Calculated properties

PBE0-D3(BJ)//ωB97X-D3(BJ) predicts that gaseous AsH2(NiPr2) (name: (diisopropylamino)arsine) (remark: not checked against measurements; the ion is at best metastable) has an adiabatic ionization energy of 7.16 eV, an adiabatic electron affinity of -0.52 eV and an anion vertical detachment energy of 1.06 eV.

B2GP-PLYP-D3(BJ)//ωB97X-D3(BJ) gives gaseous Pd(OH)(Me-amd) (name: (N,N'-dimethylacetamidinato)(hydroxo)palladium) (remark: not checked against measurements) an adiabatic ionization energy of 7.74 eV, a vertical electron affinity of 0.60 eV, an adiabatic electron affinity of 1.28 eV and an anion vertical detachment energy of 2.77 eV.